DFT results

rev-vdW-DF2 predicts that a free-standing 2D crystal of orthorhombic palladium disulfide (layer count 1) has an electron affinity of 4.50 eV.

DFT-PBEsol gives the (110) surface of HfSiO4 (hafnium orthosilicate) [I4_1/amd, No. 141] (7.0 Å thick film) an electron affinity of 3.77 eV.

HSE03 gives the (100) surface of ordered ZnS0.4Se0.4Te0.2 [Imm2, No. 44] (4.0 Å thick film) an electron affinity of 2.96 eV.

RPBE predicts that the (010) surface of AgPS3 [C2/m, No. 12] (10.1 Å thick film) has an electron affinity of 3.54 eV.

DFT-PBEsol gives the (111) surface of diamond-cubic germanium [Fd-3m, No. 227] (d_slab = 19.7 Å, hydrogen termination) an electron affinity of 4.10 eV.

HSE06@PBE predicts that the (010) surface of monoclinic zirconium oxide (10.4 Å thick film) has an electron affinity of 1.27 eV. As measured, ZrO2 (phase not stated) has an electron affinity of 2.4 eV.

hybrid DFT (HSE06) gives the (11-20) surface of ordered Hg0.5Zn0.5S0.5Se0.5 [P3m1, No. 156] (4.0 Å thick film) an electron affinity of 3.48 eV.

DFT-PBE gives the (110) surface of rock salt barium monotelluride [Fm-3m, No. 225] (19.7 Å thick film) an electron affinity of 2.69 eV. When BaTe (cubic, Fm-3m) is measured, the electron affinity is 1.43 eV (298 K).